Calculated properties

Crystal, System, Functional, Transition-state interatomic distance of the In–As bond made in the reaction [angstrom], Transition-state interatomic distance of the C–As bond made in the reaction [angstrom], Transition-state interatomic distance of the In–C bond broken in the reaction [angstrom], Lower bound on the size of the imaginary frequency along the reaction coordinate at the TS [cm⁻¹]
clean GaAs(111)B-(2×2) surface, "reaction In(CH3)3(g) → In(CH3)2* + CH3* (dissociative adsorption) at two atoms of one trimer (bare As and bare As), in-plane supercell area 1.66 nm²", r2SCAN+rVV10, 2.86, 2.35, 2.55, 193